* Bi2PbSe4, sheet, +1% uniaxial strain in its plane, at right angles to a shortest lattice vector: DFT (PBE) valence band maximum below the vacuum level 5.96 eV
* orthorhombic NiHfSi2 (space group Pmma), at 12 GPa: DFT (PBE) a 7.118 Å, b 3.500 Å, lattice parameter c 4.523 Å, ρ 8.644 g/cm^3, average nearest-neighbor distance ⟨dNN⟩ 2.419 Å, d_min(Si–first shell) 2.308 Å
* alpha-VSr2O4, +0.75% biaxial strain in the (110) plane: PET-OMat-S (machine-learned potential) E_strain 1.168 meV per atom, average in-plane stress (tensile positive) 1.781 GPa
* rhombohedral ordered PbS0.5Se0.5 (space group R-3m): r2SCAN meta-GGA (remark: doubtful: it includes the strain energy of another functional's geometry) enthalpy of formation -0.67 eV atom⁻¹
* tetragonal LiH2N (space group P4_2/ncm): PBE+D3(BJ) theoretical VBM–CBM gap 3.52 eV
* tetragonal AlCeSrO4 (space group I4mm): DFT (PBEsol) volume per atom 12.2 Å^3/atom
* InAlP2 (space group P-4m2), +2% biaxial strain in the (001) plane, other dimensions held: DFT (PBEsol) (remark: doubtful) static εr 12.7
* Mn2OS (space group R-3m), spins alternating (10-10) planes: DFT (PBEsol) theoretical VBM–CBM gap 0.00 eV
* orthorhombic Mo3NbS8 (space group Pmm2), +4.5% shear strain between [100] and [001]: r2SCAN+D3(BJ) near-Fermi-level density of states (DOS, window half-width ≈ 0.4 eV) 0.225 states/eV per atom, E_strain 9.198 meV per atom, shear stress 3.610 GPa
* trigonal Ag3CsO2 (space group P-3m1): DFT (PBE) harmonic average of the effective mass of holes over crystal directions 0.752 m_0
* rhombohedral ordered Ga0.5Al0.5N (space group R3m): HSE06@PBE theoretical VBM–CBM gap 3.80 eV
* Al4PAs2Sb (space group Cm): PET-OMat-S (machine-learned potential) lowest zone-center optical phonon frequency (negative if imaginary) 60.61 1/cm
* rhombohedral Co3Fe3S8 (space group R-3m): DFT (PBE) enthalpy of formation -0.42 eV atom⁻¹
* tetragonal Al2FeLa3O9 (space group P4/mmm), -3% biaxial strain in the (001) plane: DFT (PBEsol) near-Fermi-level density of states (DOS, window half-width ≈ 0.4 eV) 0.152 states/eV per atom, spin polarisation near the Fermi level -42.82 %, average in-plane stress (tensile positive) -14.56 GPa
* orthorhombic NbW2MoC4 (space group Pmm2): DFT (PBEsol) near-Fermi-level density of states (DOS, window half-width ≈ 0.2 eV) 0.361 states/eV per atom
* Ca2Fe2OS2F2 (space group I4/mmm), on the lattice of Sr2Fe2OS2F2: DFT (PBEsol) maximum local spin moment 3.161 μB